LAK on r2SCAN geometries gives an O atom (bonded to 4 In at 2.20 to 2.25 Å) in In$_{2}$O$_{3}$ with an amorphous structure (defect-free quenched configuration #7) (remark: such values missed their lab check; a learned potential made the glass; the sign means little, as η is near 1) an oxygen-17 quadrupolar coupling C_Q of 1.39 MHz.